Q: What does r²SCAN + SOC give for mooihoekite (Cu<sub>9</sub>Fe<sub>9</sub>S<sub>16</sub>)?
A: The magnetic anisotropy constant is 0.084 MJ/m³ and the magnetic anisotropy energy is 0.034 meV per magnetic atom.